Crystal; Symmetry; Case; Theory; Remark; Heat of formation [eV atom⁻¹]; experiment
Cu2 Nb1 Zr1; Pmma; -; DFT-PBE; -; 0.0; -
Re1 Te4 W1; P-6m2; -; optB88-vdW; doubtful: it includes the strain energy of another functional's geometry; 0.2; -
PtRhCo2; R-3m; -; MACE-MPA-0 (machine-learned potential); -; 0.0; -
Hf1 N2 Nb1; P-6m2; -; DFT (LDA); doubtful: it includes the strain energy of another functional's geometry; -2.0; -
Fe3 In1 Rh4; Pmmm; -; MACE-MPA-0 (machine-learned potential); -; -0.1; -
Ba1 O6 Sr1 Ti2; Pm; -; RPBE; -; -2.9; -
cubic perovskite BaZrO3; -; initial space group Amm2; DFT (LDA); -; -3.7; formation enthalpy -1779.5 kJ/mol (298 K)
O4 Se2 Sn3; C2; -; DFT-PBE; -; -0.9; -
Mo1 Nb1 S2 Se2; P-6m2; -; DFT (LDA); doubtful: it includes the strain energy of another functional's geometry; -0.9; -
Ba1 Ca1 O6 Zr2; I-42m; -; WC; doubtful: it includes the strain energy of another functional's geometry; -3.4; -
Sr2ZrTiO6; Pmm2; -; DFT-PBE; -; -3.2; -
Sn4S5Se3; Pm; Pm order with 54% unlike pairs; MACE-MPA-0+D3(BJ) (machine-learned potential); -; -0.5; -